Within r2SCAN+rVV10, PtSSe/ZrS$_2$ heterobilayer (top/bottom) in AbC/BaC stacking, upper layer S-Pt-Se bottom to top (sites labeled bottom to top, uppercase for anions and lowercase for cations, strained to the same lattice parameter) (remark: not checked against measurements) is found to have an energy referenced to the AbC AcB stacking order of 9.71 meV per unit cell, a vertical separation between the closest atomic planes of neighboring layers of 2.998 Å, a potential step ΔV (upper minus lower vacuum) of 567.8 mV, a rigid-layer shear mode frequency of 16.0 cm^-1, an interlayer breathing mode of rigid layers of 32.1 cm^-1 and a Δn$_e$ transferred from the lower to the upper layer of 4.66 ×10¹² cm⁻².
Within LDA, HfSSe(S-Hf-Se)/SnS$_2$, halfway between AbC AcB and AbC BaC, HfSSe on top and its atoms listed from the bottom (sites labeled bottom to top, uppercase for anions and lowercase for cations, strained to the same lattice parameter) (remark: not checked against measurements) is found to have an energy referenced to the AbC AcB stacking order of 4.38 meV per unit cell, a vertical separation between the closest atomic planes of neighboring layers of 2.968 Å and a potential step ΔV (upper minus lower vacuum) of -31.3 mV.
the AbC CbA-stacked antiparallel heterobilayer of MgCl$_2$ (top) and PtSe$_2$ (bottom) (sites labeled bottom to top, uppercase for anions and lowercase for cations, strained to the same lattice parameter) was studied in HSE06-D3(BJ) on r2SCAN+rVV10 geometries (remark: not checked against measurements; sensitive to the layer spacing, which this method didn't relax), where its energy referenced to the AbC AcB stacking order equals 84.80 meV per unit cell.
a ZrSSe (S-Zr-Se from the bottom) on HfSe$_2$ bilayer in AbC CbA stacking (sites labeled bottom to top, uppercase for anions and lowercase for cations, strained to the same lattice parameter) was studied in HSE06-D3(BJ) on r2SCAN+rVV10 geometries (remark: not checked against measurements; sensitive to the layer spacing, which this method didn't relax), where its energy referenced to the AbC AcB stacking order equals 106.22 meV per unit cell.
PtSSe/HfS$_2$ heterobilayer (top/bottom) in AbC/BaC stacking, upper layer Se-Pt-S bottom to top (sites labeled bottom to top, uppercase for anions and lowercase for cations, strained to the same lattice parameter) was studied in rev-vdW-DF2 (remark: not checked against measurements; sensitive to the choice of valence shells), where its energy referenced to the AbC AcB stacking order equals 17.75 meV per unit cell and its vertical separation between the closest atomic planes of neighboring layers equals 3.102 Å.
Within rev-vdW-DF2, a HfSSe (Se-Hf-S from the bottom) on ZrS$_2$ bilayer in AbC CbA stacking (sites labeled bottom to top, uppercase for anions and lowercase for cations, strained to the same lattice parameter) (remark: not checked against measurements; sensitive to the choice of valence shells) is found to have an energy referenced to the AbC AcB stacking order of 65.67 meV per unit cell and a vertical separation between the closest atomic planes of neighboring layers of 3.539 Å.
Within r2SCAN+rVV10, a bilayer of SnSSe (Se-Sn-S from the bottom) on HfSe2 in AbC BaC stacking (sites lettered from the bottom, anions in capitals, strained to a common lattice) (remark: not checked against measurements) is found to have an energy referenced to the AbC AcB stacking order of 11.68 meV per unit cell, a vertical separation between the closest atomic planes of neighboring layers of 3.237 Å, a potential step ΔV (upper minus lower vacuum) of -348.8 mV, a rigid-layer shear mode frequency of 11.8 cm^-1, an interlayer breathing mode of rigid layers of 27.6 cm^-1 and a Δn$_e$ transferred from the lower to the upper layer of 1.59 ×10¹² cm⁻².